DFT results

| Compound | System | Functional | Distance from As to its nearest bonded neighbour at the lowest-energy domain-wall site [Å] | Bader charge of As at its most stable site at the domain wall [e] | Shortest As bond length in the preferred domain [Å] | Bader charge of As in its preferred domain [e] |
|---|---|---|---|---|---|---|
| As replacing N at the 180° (10-10) DW in wurtzite-phase GaN | zigzag-type IDB*, defect charge state 0, defect coverage of one per 99 Å² of wall | r²SCAN+rVV10 | 2.24 | -1.02 | 2.24 | -1.02 |